BiScO3 (bismuth scandium oxide) (space group Pcca) | r2SCAN | hole mass (along b): 0.91 m_e | hole mass (along a): 1.3 m_e | hole mass (along c): 3.8 m_e
ErWO4Br (space group P-1) | r2SCAN | hole mass (along a): 0.39 m_e
Li2MnGeSe4 (space group Pmn2_1) | r2SCAN | hole mass (along c): 1.5 m_e | hole mass (along b): 2.5 m_e | hole mass (along a): 3.3 m_e
C6H7N3OS (space group P-1) | r²SCAN+rVV10 | hole mass (at 11° from b): 1.1 m_e | hole mass (at 15° from c): 6.3 m_e | hole mass (at 9° from the normal to the bc plane): 11 m_e
C14H13F2N3O2S (space group P-1) | r²SCAN+rVV10 | hole mass (at 20° from a): 24 m_e
TcHBrCl6 (space group P1) | r²SCAN+rVV10 | hole mass (at 25° from [01−1]): 10 m_e | hole mass (at 27° from [10−1]): 19 m_e
C26H16N6 (space group P-1) | r²SCAN+rVV10 | hole mass (at 4° from [011]): 2.5 m_e | hole mass (at 3° from [110]): 19 m_e
ordered Hg0.5Cd0.5Br (space group R-3m) | r²SCAN+rVV10 | hole mass (in the ab plane): 0.80 m_e | hole mass (along c): 3.4 m_e
CsCd(SCN)3 (space group P21/c) | r2SCAN | hole mass (at 2° from a): 6.5 m_e | hole mass (along b): 9.7 m_e | hole mass (at 2° from the normal to the ab plane): 16 m_e
BaCoCm2O5 (space group Immm) | r²SCAN+U | hole mass (along a): 3.5 m_e | hole mass (along c): 8.4 m_e | hole mass (along b): 23 m_e
LaCuSnS3 (space group Pnma) | r2SCAN | hole mass (along b): 0.23 m_e | hole mass (along a): 0.30 m_e | hole mass (along c): 4.4 m_e
CsCdAsBr6 (space group P312) | r²SCAN+rVV10 | hole mass (in the ab plane): 12 m_e | hole mass (along c): 12 m_e
RhSnF6 (space group P-1) | r2SCAN | hole mass (at 20° from [01−1]): 2.8 m_e | hole mass (at 22° from [110]): 7.0 m_e | hole mass (at 9° from [1−1−1]): 13 m_e
CrHfVO6 (space group P4_2nm) | r²SCAN+U | hole mass (in the ab plane): 2.2 m_e | hole mass (along c): 8.1 m_e
C16H16O7 (space group Fdd2) | r²SCAN+rVV10 | hole mass (along c): 10 m_e | hole mass (along a): 10 m_e | hole mass (along b): 40 m_e
Cs3LaSb2O6 (space group P-3m1) | r2SCAN | hole mass (in the ab plane): 2.0 m_e | hole mass (along c): 1.5 m_e